First-principles data

Calculations on C16H10F4I2N6O2 (space group P-1) with r2SCAN+rVV10 yield a size of the I NMR quadrupolar coupling CQ of 2144 MHz and a highest-frequency I NQR line of 642 MHz. Calculations on Au11 Ba1 In1 (space group C2/m, monoclinic) with r2SCAN yield a size of the In NMR quadrupolar coupling CQ of 175 MHz and a highest-frequency In NQR line of 28.9 MHz. Calculations on Fe9ZnGe2 (space group I4/mmm) with r2SCAN yield a size of the Ge NMR quadrupolar coupling CQ of 2.89 MHz and a highest-frequency Ge NQR line of 0.482 MHz. Calculations on C15H13ClN2O2S (space group P-1, triclinic) with r2SCAN+rVV10 yield a size of the Cl NMR quadrupolar coupling CQ of 71.6 MHz and a highest-frequency Cl NQR line of 36.0 MHz. With r2SCAN+U, we obtain for F6 Ni1 Tc1 (space group R-3, rhombohedral) a size of the Tc NMR quadrupolar coupling CQ of 2.14 MHz, a highest-frequency Tc NQR line of 0.356 MHz, an electric field gradient Vzz at F of 13.3 ×10²¹ V/m² and an EFG asymmetry parameter η at the F site of 0.27. Calculations on C15H11NO3S (space group P-1, triclinic) with r2SCAN+rVV10 yield a size of the S NMR quadrupolar coupling CQ of 57.2 MHz and a highest-frequency S NQR line of 31.4 MHz. With r2SCAN, we obtain for Pd9 Ta2 Zr1 (space group I4/mmm, tetragonal) a size of the Ta NMR quadrupolar coupling CQ of 692 MHz and a highest-frequency Ta NQR line of 148 MHz. Calculations on Ge4 Ni1 (space group I4/mmm, tetragonal) with r2SCAN yield a size of the Ge NMR quadrupolar coupling CQ of 26.0 MHz and a highest-frequency Ge NQR line of 4.32 MHz. With r2SCAN, we obtain for In2 Mo1 O9 Ra3 (space group P-3m1, trigonal) a size of the Mo NMR quadrupolar coupling CQ of 1.08 MHz and a highest-frequency Mo NQR line of 0.324 MHz. Calculations on Cs1 Cu1 F4 (space group I4/mcm, tetragonal) with r2SCAN yield a size of the Cu NMR quadrupolar coupling CQ of 113 MHz, a highest-frequency Cu NQR line of 56.6 MHz, an electric field gradient Vzz at F of 21.2 ×10²¹ V/m² and an EFG asymmetry parameter η at the F site of 0.14. Calculations on Co1 La2 Mg1 Y1 (space group P4/mmm, tetragonal) with r2SCAN yield a size of the Co NMR quadrupolar coupling CQ of 104 MHz and a highest-frequency Co NQR line of 22.2 MHz. With r2SCAN+rVV10, we obtain for Ca1 Cu1 (space group R-3m, rhombohedral) a size of the Cu NMR quadrupolar coupling CQ of 22.6 MHz and a highest-frequency Cu NQR line of 11.3 MHz. With r2SCAN+U, we obtain for Rb2UBr4Cl2 (space group C2/m) a size of the Br NMR quadrupolar coupling CQ of 59.1 MHz, a highest-frequency Br NQR line of 30.2 MHz, an electric field gradient Vzz at Cl of 3.90 ×10²¹ V/m², an EFG asymmetry parameter η at the Cl site of 0.65, a size of the Cl NMR quadrupolar coupling CQ of 7.70 MHz and a highest-frequency Cl NQR line of 4.11 MHz. Calculations on Cr3 Ga1 Na4 O8 (space group R-3m, rhombohedral) with r2SCAN+U yield a size of the Cr NMR quadrupolar coupling CQ of 3.61 MHz and a highest-frequency Cr NQR line of 1.82 MHz. Calculations on Ge1 Sr1 Zn1 (space group P63/mmc, hexagonal) with r2SCAN yield a size of the Zn NMR quadrupolar coupling CQ of 32.9 MHz, a highest-frequency Zn NQR line of 9.87 MHz, an electric field gradient Vzz at Ge of -1.94 ×10²¹ V/m², an EFG asymmetry parameter η at the Ge site of 0.00, a size of the Ge NMR quadrupolar coupling CQ of 9.19 MHz and a highest-frequency Ge NQR line of 1.53 MHz. With r2SCAN, we obtain for Ca2 Ir3 Ta1 (space group P63/mmc, hexagonal) a size of the Ta NMR quadrupolar coupling CQ of 2637 MHz and a highest-frequency Ta NQR line of 565 MHz. Calculations on Cd1 Co1 La2 O6 (space group R-3, rhombohedral) with r2SCAN+U yield a size of the O NMR quadrupolar coupling CQ of 5.68 MHz and a highest-frequency O NQR line of 1.68 MHz. Calculations on Nb1 O6 Sn1 Ti1 (space group P-31c, trigonal) with r2SCAN+U yield a size of the O NMR quadrupolar coupling CQ of 4.26 MHz and a highest-frequency O NQR line of 1.24 MHz. With r2SCAN, we obtain for B2 Ga1 O6 Sc1 (space group R-3, rhombohedral) a size of the Ga NMR quadrupolar coupling CQ of 4.42 MHz, a highest-frequency Ga NQR line of 2.21 MHz, an electric field gradient Vzz at B of 2.81 ×10²¹ V/m², an EFG asymmetry parameter η at the B site of 0.00, a size of the B NMR quadrupolar coupling CQ of 2.76 MHz and a highest-frequency B NQR line of 1.38 MHz. With r2SCAN, we obtain for Mn2 Pd9 Sb1 (space group P4/mmm, tetragonal) a size of the Sb NMR quadrupolar coupling CQ of 10.5 MHz and a highest-frequency Sb NQR line of 3.16 MHz. With r2SCAN, we obtain for Mn1 Na2 Rh2 Se6 (space group C2/m, monoclinic) a size of the Mn NMR quadrupolar coupling CQ of 14.4 MHz, a highest-frequency Mn NQR line of 3.84 MHz, an electric field gradient Vzz at Rh of 2.37 ×10²¹ V/m² and an EFG asymmetry parameter η at the Rh site of 0.50. Calculations on Ca3 In1 O1 (space group P63/mmc, hexagonal) with r2SCAN yield a size of the In NMR quadrupolar coupling CQ of 42.4 MHz, a highest-frequency In NQR line of 7.06 MHz, an electric field gradient Vzz at O of -2.12 ×10²¹ V/m², an EFG asymmetry parameter η at the O site of 0.00, a size of the O NMR quadrupolar coupling CQ of 1.31 MHz and a highest-frequency O NQR line of 0.394 MHz. Calculations on LaNbGe (space group P4/nmm) with r2SCAN yield a size of the Nb NMR quadrupolar coupling CQ of 7.90 MHz, a highest-frequency Nb NQR line of 1.32 MHz, an electric field gradient Vzz at Ge of -0.06 ×10²¹ V/m², an EFG asymmetry parameter η at the Ge site of 0.00, a size of the Ge NMR quadrupolar coupling CQ of 0.301 MHz and a highest-frequency Ge NQR line of 0.050 MHz. Calculations on LaZn4Ge3 (space group P4/mmm) with r2SCAN yield a size of the Zn NMR quadrupolar coupling CQ of 7.65 MHz and a highest-frequency Zn NQR line of 2.29 MHz. With r2SCAN, we obtain for Ni1 Rh6 V1 (space group I4/mmm, tetragonal) a size of the Ni NMR quadrupolar coupling CQ of 1.07 MHz and a highest-frequency Ni NQR line of 0.537 MHz. With r2SCAN, we obtain for Au2 Cu2 In1 (space group C2/m, monoclinic) a size of the In NMR quadrupolar coupling CQ of 90.1 MHz and a highest-frequency In NQR line of 14.9 MHz. Calculations on Cu(BF4)2 (space group C2/m) with r2SCAN+U+rVV10 yield a size of the B NMR quadrupolar coupling CQ of 0.875 MHz and a highest-frequency B NQR line of 0.476 MHz. With r2SCAN, we obtain for LaNi2Au3 (space group Imm2) a size of the Ni NMR quadrupolar coupling CQ of 5.12 MHz and a highest-frequency Ni NQR line of 2.61 MHz. With r2SCAN, we obtain for Au3 In1 Pd2 (space group Fddd, orthorhombic) a size of the In NMR quadrupolar coupling CQ of 79.7 MHz and a highest-frequency In NQR line of 13.2 MHz. Calculations on Rb4CuAgP2 (space group C2/m) with r2SCAN+rVV10 yield a size of the Cu NMR quadrupolar coupling CQ of 52.5 MHz, a highest-frequency Cu NQR line of 26.2 MHz, an electric field gradient Vzz at Ag of -23.9 ×10²¹ V/m², an EFG asymmetry parameter η at the Ag site of 0.07, an electric field gradient Vzz at P of 2.38 ×10²¹ V/m² and an EFG asymmetry parameter η at the P site of 0.08. With r2SCAN, we obtain for Au9 Bi2 Ca1 (space group P63/mmc, hexagonal) a size of the Bi NMR quadrupolar coupling CQ of 47.4 MHz and a highest-frequency Bi NQR line of 7.90 MHz. Calculations on Br5 Cd1 Ge1 Tl1 (space group C2/c, monoclinic) with r2SCAN+rVV10 yield a size of the Ge NMR quadrupolar coupling CQ of 22.3 MHz and a highest-frequency Ge NQR line of 3.71 MHz.